Calculated properties

Formula, Space group, Functional, Remark, Mixing enthalpy with respect to P-43m Zn3Sb2P4 and P-43m Cd3Sb2P4 [meV per atom]
Zn2CdSb2P4, P-42m, SevenNet-0 (machine-learned potential), doubtful: the cell and its end members may not have kept one structure, -9.227